Simulation summary

compound, case, method, remark, solution energy (taking up rutile SnO2 and giving off monoclinic ZrO2) [eV per Sn]
unsupported (001) nanosheet comprising 6 cationic layers of orthorhombic Pca21-ZrO2, "polar axis: c, cell: 1×2 (53 Å²), adsorbates per cell: 2 OH⁻ on the positive face and 2 H⁺ on the negative, doping per cell: 1 Sn_Zr, dopant position: outermost cation layer of the positive face", one-shot HSE06 on r2SCAN+rVV10 orbitals and geometries, not checked against measurements, -0.024